DFT results

Task: estimate the r2SCAN+rVV10 result for Tl₄GeS₄ (space group Cc).
Answer: ΔEf -0.50 eV/atom

Task: estimate the r2SCAN+rVV10 result for Cs₂IrS₂ (space group Immm).
Answer: ΔEf -0.91 eV/atom

Task: estimate the r2SCAN result for Rb₆AgF₁₂ (space group R3̄).
Answer: ΔEf -2.14 eV/atom

Q: What does r2SCAN give for Ba₂SrIn₂ (space group P4/mbm)?
A: The ΔEf is -0.43 eV/atom.

Q: What does r2SCAN+rVV10 give for Cs₅PtBi₂ (space group R3̄m)?
A: The ΔEf is -0.46 eV/atom.

Task: estimate the r2SCAN result for Y2MnPt4Ga3 (space group P-4m2).
Answer: ΔEf -1.00 eV/atom

Q: What does r2SCAN give for Ba₂Ca₃Pd₄ (space group P2₁/c)?
A: The ΔEf is -0.61 eV/atom.

Task: estimate the r2SCAN result for NaScF₄ (space group P3₁).
Answer: ΔEf -3.86 eV/atom